Calculations on orthorhombic InGaAsSb (space group Pmm2, No. 25) with PBE yield a volume of 30 Å³ per atom.
Calculations on GeSi3O8 (space group P3m1) with MACE-MPA-0+D3(BJ) (machine-learned potential) yield a volume of 18 Å³ per atom.
With PBEsol, we obtain for monoclinic Sc$_4$AsN$_3$ (space group Cm, No. 8) a volume of 17 Å³ per atom.
Calculations on monoclinic LuYLa$_2$O$_6$ (space group Pm, No. 6) (uniaxially strained by -1.2% along [010]) with SevenNet-0 (machine-learned potential) yield a volume of 15 Å³ per atom.